Calculated properties

r2SCAN+rVV10 predicts that the strontium lead antimonide SrPb2Sb2 (space group R-3m) has an elastic shear modulus of 21.1 GPa, a Young's modulus of 52.4 GPa, a negative ratio of transverse to axial strain of 0.25, a density ρ of 7.18 g/cm3, a bulk modulus B of 32.7 GPa and a universal anisotropy factor AU of 1.7. r2SCAN meta-GGA gives SrIrPtGa2 intermetallic (space group P4/nmm) an intensity reflection coefficient at 450 nm of 53 %, an intensity reflection coefficient at 550 nm of 56 %, an intensity reflection coefficient at 633 nm of 59 % and an intensity reflection coefficient at 650 nm of 60 %.